Computed values

With CCSD(T) at the basis limit, we obtain for H3Si–OH bond insertion by CF2 a binding energy (BE) of the intermediate complex of 6.04 kJ/mol, an insertion barrier relative to separated reactants of 52.66 kJ/mol and an overall reaction energy of -122.87 kJ/mol.
With CCSD(T) at the basis limit, we obtain for the formation of FH2Si–GeH(NH2)–Cl by insertion of GeH(NH2) into FH2Si–Cl a binding energy (BE) of the intermediate complex of 10.88 kJ/mol, an insertion barrier relative to separated reactants of 51.40 kJ/mol and an overall reaction energy of -54.75 kJ/mol.
Calculations on H3Si–OH bond insertion by GaCl with CCSD(T) at the basis limit yield a binding energy (BE) of the intermediate complex of 30.24 kJ/mol, an insertion barrier relative to separated reactants of 129.20 kJ/mol and an overall reaction energy of 14.46 kJ/mol.
With CCSD(T) at the basis limit, we obtain for H3Si–SH bond insertion by Al(CH3) a binding energy (BE) of the intermediate complex of 14.08 kJ/mol, an insertion barrier relative to separated reactants of 44.45 kJ/mol and an overall reaction energy of -178.32 kJ/mol.
Calculations on H3Si–OH bond insertion by SiF(OH) with CCSD(T) at the basis limit yield a binding energy (BE) of the intermediate complex of 18.53 kJ/mol, an insertion barrier relative to separated reactants of 33.46 kJ/mol and an overall reaction energy of -155.78 kJ/mol.
Calculations on the insertion of GaH into H3Si-OH with CCSD(T) at the basis limit yield a binding energy (BE) of the intermediate complex of 20.10 kJ/mol, an insertion barrier relative to separated reactants of 64.95 kJ/mol and an overall reaction energy of -56.93 kJ/mol.
With MP2 (PySCF), we obtain for H3Si–NH2 bond insertion by GeH2 a binding energy (BE) of the intermediate complex of 82.10 kJ/mol, an insertion barrier relative to separated reactants of -0.94 kJ/mol and an overall reaction energy of -114.95 kJ/mol.
Calculations on the insertion of SiH2 into H3Si-NH2 with MP2 (Psi4) yield a binding energy (BE) of the intermediate complex of 98.47 kJ/mol, an insertion barrier relative to separated reactants of -48.54 kJ/mol and an overall reaction energy of -224.68 kJ/mol.
Calculations on H3Si–PH2 bond insertion by GaF with MP2 (PySCF, basis: jun-cc-pV(Q+d)Z) yield a binding energy (BE) of the intermediate complex of 15.10 kJ/mol.
Calculations on H3Ge–OH bond insertion by AlCl with ωB97M-V (PySCF) yield a binding energy (BE) of the intermediate complex of 50.87 kJ/mol.
Calculations on the insertion of SiH(NH2) into H3Si-I with ωB97M-V (Psi4) yield a binding energy (BE) of the intermediate complex of 12.23 kJ/mol.
Calculations on H3Si–NH2 bond insertion by GeH(OH) with CCSD(T) at the basis limit yield a binding energy (BE) of the intermediate complex of 52.13 kJ/mol, an insertion barrier relative to separated reactants of 49.42 kJ/mol and an overall reaction energy of -68.15 kJ/mol.
Calculations on H3Si–PH2 bond insertion by SiH(NH2) with CCSD(T) at the basis limit yield a binding energy (BE) of the intermediate complex of 14.91 kJ/mol, an insertion barrier relative to separated reactants of 44.65 kJ/mol and an overall reaction energy of -151.45 kJ/mol.
Calculations on the formation of H3Si–Al(SiH3)–Cl by insertion of Al(SiH3) into H3Si–Cl with CCSD(T) at the basis limit yield a binding energy (BE) of the intermediate complex of 15.49 kJ/mol, an insertion barrier relative to separated reactants of 23.68 kJ/mol and an overall reaction energy of -196.93 kJ/mol.